First-principles data

With r2SCAN meta-GGA, we obtain for Au on Si's site next to Ge on Si's site in diamond cubic Si (space group Fd-3m) a binding energy Eb ((Au_Si–Ge_Si)• formed from Au_Si• + Ge_Si×, positive if bound) of -0.01 eV, a binding energy Eb ((Au_Si–Ge_Si)× formed from Au_Si× + Ge_Si×, positive if bound) of -0.04 eV and a binding energy Eb ((Au_Si–Ge_Si)′ formed from Au_Si′ + Ge_Si×, positive if bound) of -0.07 eV.
With r2SCAN+rVV10 with HSE06 band edges, we obtain for the Br_Se defect in tetragonal Al₂BiSe₄ (space group P4/nnc, No. 126) an ε(1+/0) − Ev of 2.16 eV and an Ec − ε(1+/0) of 0.86 eV.
With r2SCAN+rVV10 with HSE06 band edges, we obtain for Cl on O's site in Ge3Sb2O9 (space group P63/m) (site 12i at 0.1 0.43 0.1, in the growth that favours it most) a defect formation enthalpy with the Fermi energy at midgap of 1.60 eV.
With r2SCAN+U, we obtain for the (001) face of triclinic CaCoO₈P₂Sr (space group P1̄, No. 2) (top layer Co, then O) a magnetization integrated within the sphere around each topmost Co atom of 2.53 μ_B.
With r2SCAN meta-GGA, we obtain for the (100) face of perovskite CrO₃Pu (top layer 2 O, then Pu) a surface energy per unit area of 1.49 J m-2.
Calculations on F on S's site in MoSeS (space group P-3m1) (in the growth that favours it most) with r2SCAN+rVV10 with HSE06 band edges yield a defect formation energy at the valence band maximum (q = +1) of 0.91 eV, a defect formation energy at the valence band maximum (q = 0) of 1.43 eV and a defect formation energy at the valence band maximum (q = -1) of 2.74 eV.
Calculations on Al vacancy in Y4Al2O9 (space group P21/c) (site 4e at 0.09 0.68 0.38) with r2SCAN with HSE06 band edges yield a zero-phonon energy for electron capture at a centre of charge -2 of 3.37 eV, a Franck–Condon shift for electron capture at charge -2 of 1.43 eV, a mean energy of the phonons coupled to electron capture by a center of charge -2 of 56 meV, a S (Huang–Rhys, lower bound) for e⁻ capture at q = -2 of 25.7, a classical ΔEb for nonradiative electron capture at charge -2 of 0.66 eV and a photoluminescence peak energy for radiative recombination of a conduction-band electron with the defect in charge state -2 of 1.94 eV.
Calculations on a randomly substituted solid solution of Y₀.₂₆₇Sc₀.₇₃₃Se (space group Fm3̄m, No. 225) with r2SCAN meta-GGA yield a volume per atom of 21.3 Å³/atom.